- amorphous In-Ga-Zn oxide (In:Ga:Zn = 3:1:2), metal atom (of those within 4 Å) whose 1s level changes most at an O vacancy (charge +2): LAK on r²SCAN geometries (remark: such values missed their lab check, which had only other elements; a learned potential made the glass; some sites aren't minima in HSE06; some sites include a lasting rearrangement of the glass) ¹¹⁵In NMR quadrupolar coupling magnitude abs(C_Q), averaged over 17 In sites 266 MHz, smallest ¹¹⁵In NMR quadrupolar coupling magnitude C_Q among 17 sites where the atom in question is indium 81 MHz, largest ¹¹⁵In NMR quadrupolar coupling magnitude C_Q among 17 sites where the atom in question is indium 402 MHz, 1σ dispersion in the magnitude of C_Q (e²qQ/h) for ¹¹⁵In over 17 indium sites 86 MHz, 11-site mean of the magnitude of C_Q = eQV_zz/h for In-115 bound to 5 O 276 MHz
- TaSi2 (#180), Cl interstitial defect (Cl_i), lowest-energy site, Cl coordinated by 6 Si and 2 Ta, host Si pushed off lattice sites: r²SCAN smallest ħω of the three localized Cl modes in a rigid host lattice 27 meV, Cl vibrational energy ħω (middle of three modes, frozen host lattice) 29 meV, vibrational quantum hν of Cl in a rigid host (stiffest of three modes) 47 meV